DFT results

monoclinic LaY15O24 [C2], electron transport by HSE06 + spin-orbit coupling => thermoelectric power (TEP) at 900 K with doping of 1e+18 per cubic centimetre -559 uV/K, thermoelectric power (TEP) at 900 K with doping of 1e+19 per cubic centimetre -362 uV/K, thermoelectric power (TEP) at 900 K with doping of 1e+20 per cubic centimetre -176 uV/K, thermoelectric power (TEP) at 900 K with doping of 1e+21 per cubic centimetre -33 uV/K
orthorhombic C2H6KN4O4P [Fdd2], electron transport by HSE06 + spin-orbit coupling (remark: The electrons are so heavy that they may hop rather than move in bands, which the calculation assumes) => thermoelectric power (TEP) at 900 K with doping of 1e+18 per cubic centimetre -850 uV/K, thermoelectric power (TEP) at 900 K with doping of 1e+19 per cubic centimetre -652 uV/K, thermoelectric power (TEP) at 900 K with doping of 1e+20 per cubic centimetre -454 uV/K, thermoelectric power (TEP) at 900 K with doping of 1e+21 per cubic centimetre -253 uV/K
SrAlH5 [Pbcm], holes by HSE06 + spin-orbit coupling => thermoelectric power (TEP) at 900 K with doping of 1e+18 per cubic centimetre 717 uV/K, thermoelectric power (TEP) at 900 K with doping of 1e+19 per cubic centimetre 520 uV/K, thermoelectric power (TEP) at 900 K with doping of 1e+20 per cubic centimetre 334 uV/K, thermoelectric power (TEP) at 900 K with doping of 1e+21 per cubic centimetre 190 uV/K
trigonal K2TiF6 (potassium hexafluorotitanate(IV)) [P-3m1], electron transport by r2SCAN + spin-orbit coupling (remark: The electrons are so heavy that they may hop rather than move in bands, which the calculation assumes) => thermoelectric power (TEP) at 900 K with doping of 1e+18 per cubic centimetre -921 uV/K, thermoelectric power (TEP) at 900 K with doping of 1e+19 per cubic centimetre -723 uV/K, thermoelectric power (TEP) at 900 K with doping of 1e+20 per cubic centimetre -524 uV/K, thermoelectric power (TEP) at 900 K with doping of 1e+21 per cubic centimetre -324 uV/K
Y(NH3)(BH4)3 [Cmc21], holes by HSE06 + spin-orbit coupling => thermoelectric power (TEP) at 900 K with doping of 1e+18 per cubic centimetre 800 uV/K, thermoelectric power (TEP) at 900 K with doping of 1e+19 per cubic centimetre 601 uV/K, thermoelectric power (TEP) at 900 K with doping of 1e+20 per cubic centimetre 404 uV/K, thermoelectric power (TEP) at 900 K with doping of 1e+21 per cubic centimetre 211 uV/K
cubic Bi12SnO20 [I23], valence-band holes by HSE06 + spin-orbit coupling => thermoelectric power (TEP) at 900 K with doping of 1e+18 per cubic centimetre 762 uV/K, thermoelectric power (TEP) at 900 K with doping of 1e+19 per cubic centimetre 564 uV/K, thermoelectric power (TEP) at 900 K with doping of 1e+20 per cubic centimetre 367 uV/K, thermoelectric power (TEP) at 900 K with doping of 1e+21 per cubic centimetre 181 uV/K
tetragonal SrCrO4 (strontium chromate) [I41/a], electron transport by HSE06 + spin-orbit coupling => thermoelectric power (TEP) at 900 K with doping of 1e+18 per cubic centimetre -814 uV/K, thermoelectric power (TEP) at 900 K with doping of 1e+19 per cubic centimetre -615 uV/K, thermoelectric power (TEP) at 900 K with doping of 1e+20 per cubic centimetre -418 uV/K, thermoelectric power (TEP) at 900 K with doping of 1e+21 per cubic centimetre -227 uV/K
orthorhombic ordered Ba0.5Ca0.5Ga2O4 [Imm2], electron transport by r2SCAN + spin-orbit coupling => thermoelectric power (TEP) at 900 K with doping of 1e+18 per cubic centimetre -511 uV/K, thermoelectric power (TEP) at 900 K with doping of 1e+19 per cubic centimetre -315 uV/K, thermoelectric power (TEP) at 900 K with doping of 1e+20 per cubic centimetre -138 uV/K
monoclinic MgAlO(PO4) [P21/c], electron transport by HSE06 + spin-orbit coupling => thermoelectric power (TEP) at 900 K with doping of 1e+18 per cubic centimetre -546 uV/K, thermoelectric power (TEP) at 900 K with doping of 1e+19 per cubic centimetre -349 uV/K, thermoelectric power (TEP) at 900 K with doping of 1e+20 per cubic centimetre -165 uV/K
CoPS [Pbca], holes by r2SCAN + spin-orbit coupling (remark: The undoped crystal's own electrons and holes change the coefficient by 10 μV/K or more up to 10¹⁸ per cm³ at 900 K, and the second set's often at heavier doping and lower temperature too. Those values hang on the gap, and on giving electrons and holes the same relaxation time. r2SCAN usually makes a gap too narrow. HSE06 gives these bands a gap of 1.88 eV) => thermoelectric power (TEP) at 900 K with doping of 1e+18 per cubic centimetre 668 uV/K, thermoelectric power (TEP) at 900 K with doping of 1e+19 per cubic centimetre 522 uV/K, thermoelectric power (TEP) at 900 K with doping of 1e+20 per cubic centimetre 327 uV/K, thermoelectric power (TEP) at 900 K with doping of 1e+21 per cubic centimetre 156 uV/K
tetragonal ordered Hg0.5Cd0.5Te [P-4m2], electron transport by r2SCAN + spin-orbit coupling (remark: The undoped crystal's own electrons and holes change the coefficient by 10 μV/K or more up to 10¹⁸ per cm³ at 600 K and up to 10¹⁹ at 900 K, and the second set's often at heavier doping and lower temperature too. Those values hang on the gap, and on giving electrons and holes the same relaxation time. r2SCAN usually makes a gap too narrow. HSE06 gives these bands a gap of 0.45 eV) => thermoelectric power (TEP) at 900 K with doping of 1e+18 per cubic centimetre -89 uV/K, thermoelectric power (TEP) at 900 K with doping of 1e+19 per cubic centimetre -106 uV/K
tetragonal Tl2HgGeTe4 [I-42m], electron transport by HSE06 + spin-orbit coupling => thermoelectric power (TEP) at 900 K with doping of 1e+18 per cubic centimetre -187 uV/K, thermoelectric power (TEP) at 900 K with doping of 1e+19 per cubic centimetre -265 uV/K, thermoelectric power (TEP) at 900 K with doping of 1e+20 per cubic centimetre -188 uV/K, thermoelectric power (TEP) at 900 K with doping of 1e+21 per cubic centimetre -78 uV/K